Simulation summary

Crystal & Space group & Method & Remark & ΔEf [eV per atom] \\
\hline
Al₃MgSr & I4̄m2, No. 119 & rSCAN & doubtful: it includes the strain energy of another functional's geometry & -0.3 \\